Calculations on NH₂ on the (100) surface of rhodium with rev-vdW-DF2 yield a minimum bond length from adsorbed-species nitrogen to surface rhodium of 2.05 Å and a N-H bond length of the adsorbed species of 1.02 Å.